Crystal; System; Theory; Remark; Result
monoclinic hafnium(IV) oxide; Sn(Hf)–V(O) center, charge -1, spin 1/2, on the O site with 3 Hf at a mean 2.08 Å, about C1 symmetry, nucleus: O with 3 Hf at 2.08 to 2.14 Å, 2.89 Å from the atom with the most spin; HSE06; -; "isotropic ¹⁷O hyperfine coupling a -18.4 MHz; axial ¹⁷O hyperfine coupling b (A∥ = a + 2b) -2.40 MHz; quadrupole coupling eQVzz/h of ¹⁷O 2.03 MHz; field-gradient asymmetry η 0.36; net spin on the atom (in its Voronoi cell) 0.031 electrons; net s spin on the atom (in its PAW sphere) 0.002 electrons"
α-quartz silicon(IV) oxide; V(Si)–Li(i) center, charge -2, spin 1/2, about C1 symmetry, nucleus: O with 1 Si at 1.59 Å and 1 Li at 1.86 Å, 2.32 Å from the atom with the most spin; HSE06; HSE06, which gave the structure, may spread the hole too far; "isotropic ¹⁷O hyperfine coupling a -91.6 MHz; axial ¹⁷O hyperfine coupling b (A∥ = a + 2b) -53.4 MHz; quadrupole coupling eQVzz/h of ¹⁷O -5.99 MHz; field-gradient asymmetry η 0.72; net spin on the atom (in its Voronoi cell) 0.337 electrons; net s spin on the atom (in its PAW sphere) 0.013 electrons"
corundum (aluminum(III) oxide); Mg(Al)–V(Al) center, charge -1, spin 1/2, about C1 symmetry, nucleus: O with 3 Al at 1.86 to 1.92 Å, with the most spin; PBEsol on HSE06 geometries; the ground state is unsure; "isotropic ¹⁷O hyperfine coupling a -26.5 MHz; axial ¹⁷O hyperfine coupling b (A∥ = a + 2b) -88.4 MHz; quadrupole coupling eQVzz/h of ¹⁷O -8.37 MHz; net spin on the atom (in its Voronoi cell) 0.572 electrons"